DFT (r2SCAN) run on InHf2P [P63/mmc] finished: density of electronic states g(E) within roughly 0.2 eV on either side of the Fermi level = 0.281 states/eV per atom
DFT (r2SCAN) run on Pt5LaAs [P4/mmm] finished: density of electronic states g(E) within roughly 0.2 eV on either side of the Fermi level = 0.369 states/eV per atom
DFT (r2SCAN) run on NbKSe3 [Pm-3m] finished: density of electronic states g(E) within roughly 0.2 eV on either side of the Fermi level = 0.451 states/eV per atom
DFT (PBEsol) run on CoRbO6I [P312] finished: density of electronic states g(E) within roughly 0.2 eV on either side of the Fermi level = 0.510 states/eV per atom, spin polarization near EF = -99.12 %, largest on-site spin moment = 0.686 μB
hybrid DFT (HSE06) run on Sr2Au3Ag4 [Fmmm], -1.5% uniaxial strain along [001] finished: density of electronic states g(E) within roughly 0.2 eV on either side of the Fermi level = 0.298 states/eV per atom, total energy per atom referenced to zero strain = 1.050 meV atom⁻¹, uniaxial normal stress (compression negative) = -1.172 GPa
MS-B86bl run on β-USi2 [P6/mmm], +2% biaxial strain in the (10-10) plane finished: density of electronic states g(E) within roughly 0.2 eV on either side of the Fermi level = 1.616 states/eV per atom, Fermi velocity averaged over the Fermi surface = 1.869 10⁵ m/s, spin polarization near EF = 48.23 %, largest on-site spin moment = 1.633 μB, total energy per atom referenced to zero strain = 6.604 meV atom⁻¹, mean biaxial stress (tension positive) = 3.188 GPa
DFT (PBEsol) run on Ni4Ta3 [I4/mmm] finished: density of electronic states g(E) within roughly 0.2 eV on either side of the Fermi level = 0.518 states/eV per atom
DFT (r2SCAN) run on Al3Ni2CoRu2 [R3m], +3% uniaxial deformation along [1-100], cell otherwise fixed finished: density of electronic states g(E) within roughly 0.2 eV on either side of the Fermi level = 0.568 states/eV per atom, spin polarization near EF = -53.76 %, largest on-site spin moment = 2.200 μB, total energy per atom referenced to zero strain = 11.39 meV atom⁻¹, uniaxial normal stress (compression negative) = 9.374 GPa
vdW-DF2 run on PtFe3O [Pm-3m], parallel spin configuration finished: density of electronic states g(E) within roughly 0.2 eV on either side of the Fermi level = 1.015 states/eV per atom, spin polarization near EF = -73.74 %, largest on-site spin moment = 2.600 μB
mBEEF run on Hf6CO2 [P-31m] finished: density of electronic states g(E) within roughly 0.2 eV on either side of the Fermi level = 0.696 states/eV per atom
LDA+SOC run on Sr2Cu2SnGe3 [Amm2] finished: density of electronic states g(E) within roughly 0.2 eV on either side of the Fermi level = 0.356 states/eV per atom
rMS-RPBEl run on Al2Cr3NbC2 [P3m1] (remark: doubtful: the average over energy may be far from the value at the Fermi level itself, and can even change the other way) finished: density of electronic states g(E) within roughly 0.2 eV on either side of the Fermi level = 0.620 states/eV per atom
DFT (r2SCAN) run on epsilon-TiO, +1.5% (0001) biaxial strain finished: density of electronic states g(E) within roughly 0.2 eV on either side of the Fermi level = 0.117 states/eV per atom, mean biaxial stress (tension positive) = 6.628 GPa
PBEsol+SOC run on Co6N [P-31m], NM calculation finished: density of electronic states g(E) within roughly 0.2 eV on either side of the Fermi level = 2.463 states/eV per atom, energy relative to the ferromagnetically initialized state = 126.5 meV per Co atom
DFT (r2SCAN) run on Cu4Co3 [R3m] finished: density of electronic states g(E) within roughly 0.2 eV on either side of the Fermi level = 0.494 states/eV per atom, spin polarization near EF = -45.59 %, largest on-site spin moment = 1.921 μB
vdW-DF3-opt2 run on AlCu3Ag4 [I4/mmm], uniaxially strained by +3.6% along [001] finished: density of electronic states g(E) within roughly 0.2 eV on either side of the Fermi level = 0.287 states/eV per atom
OFR2 run on Cu3Al [Pmmn] finished: density of electronic states g(E) within roughly 0.2 eV on either side of the Fermi level = 0.318 states/eV per atom
hybrid DFT (HSE06) run on FeYGe2 [Cmcm] finished: density of electronic states g(E) within roughly 0.2 eV on either side of the Fermi level = 0.585 states/eV per atom
DFT (r2SCAN) run on Cr3Si-type PtNb3 finished: density of electronic states g(E) within roughly 0.2 eV on either side of the Fermi level = 1.282 states/eV per atom
DFT (PBEsol) run on AgTeS2 [Pmn21] finished: density of electronic states g(E) within roughly 0.2 eV on either side of the Fermi level = 0.240 states/eV per atom
DFT (PBEsol) run on Ga4Ti2Er [I4/mmm] finished: density of electronic states g(E) within roughly 0.2 eV on either side of the Fermi level = 1.616 states/eV per atom, spin polarization near EF = -50.20 %, largest on-site spin moment = 2.548 μB
DFT (PBEsol) run on AlFeOsTi [F-43m], +3.6% (001) biaxial strain finished: density of electronic states g(E) within roughly 0.2 eV on either side of the Fermi level = 0.822 states/eV per atom, Fermi velocity averaged over the Fermi surface = 2.512 10⁵ m/s, spin polarization near EF = -62.08 %, largest on-site spin moment = 0.927 μB, magnetocrystalline anisotropy energy E_MCA (positive favors an easy axis) = -0.247 meV atom⁻¹, E_MCA/V (easy axis positive) = -2.907 MJ/m³
AM05 run on Ga3CoSc3Ge2 [P-62m], +1.5% uniaxial deformation along [1-100], cell otherwise fixed finished: density of electronic states g(E) within roughly 0.2 eV on either side of the Fermi level = 0.333 states/eV per atom
DFT (PBEsol) run on ZnNi3La2Sb4 [P-4m2], uniaxially strained by +1% along [110] (remark: doubtful: the average over energy may be far from the value at the Fermi level itself, and can even change the other way) finished: density of electronic states g(E) within roughly 0.2 eV on either side of the Fermi level = 0.397 states/eV per atom
DFT (PBEsol) run on CoV3P4 [Pm] finished: density of electronic states g(E) within roughly 0.2 eV on either side of the Fermi level = 0.701 states/eV per atom
DFT (PBEsol) run on LiMnC2O6 [R-3] finished: density of electronic states g(E) within roughly 0.2 eV on either side of the Fermi level = 0.523 states/eV per atom, spin polarization near EF = 100 %, largest on-site spin moment = 3.444 μB
r²SCAN+rVV10 run on MoMnCu6 [P-6m2] (remark: not the ground state) finished: density of electronic states g(E) within roughly 0.2 eV on either side of the Fermi level = 0.553 states/eV per atom, spin polarization near EF = -18.49 %, largest on-site spin moment = 4.118 μB
SOGGA11 run on hexagonal NiMnSi finished: density of electronic states g(E) within roughly 0.2 eV on either side of the Fermi level = 0.643 states/eV per atom, spin polarization near EF = -5.36 %, largest on-site spin moment = 2.456 μB
DFT-LDA run on AlIrLi2 [I4/mmm], on the lattice of MgIrLi2 (remark: doubtful) finished: density of electronic states g(E) within roughly 0.2 eV on either side of the Fermi level = 0.358 states/eV per atom, Fermi velocity averaged over the Fermi surface = 6.898 10⁵ m/s
DFT (r2SCAN) run on Ca3Au2AgAl3 [P-62m] (remark: doubtful) finished: density of electronic states g(E) within roughly 0.2 eV on either side of the Fermi level = 0.574 states/eV per atom
vdW-DF-C09 run on ZrIrSi [P-62m] finished: density of electronic states g(E) within roughly 0.2 eV on either side of the Fermi level = 0.502 states/eV per atom
PBEsol+SOC run on AlCuAgCo [Pmmm] finished: density of electronic states g(E) within roughly 0.2 eV on either side of the Fermi level = 0.530 states/eV per atom